r2SCAN predicts that monoclinic Hf4Pd3Au in Pm has an average nearest-neighbor distance at the 7-coordinate Hf site of 2.830 Å.